First-principles data

## clean Mo(110), reaction Hf(NMe2)4 → C8H23HfN4* + H* (by C-H scission; Hf(NMe2)4 = tetrakis(dimethylamido)hafnium) at a full inhibitor layer of trimethoxy(propyl)silane (bound by Si(nPr)(OMe)3 → SiC5H13O2* + CH2O* + ½ H2; 2.0 per nm²), 1.54 nm² cell
r2SCAN+rVV10 results
remark: the inhibitors move aside, over an unknown barrier
atoms-in-molecules (AIM) charge of the reacting Mo atom at the transition state: 0.24 e
atoms-in-molecules (AIM) charge of the reacting C atom at the transition state: 0.25 e
atoms-in-molecules (AIM) charge of the reacting H atom at the transition state: -0.22 e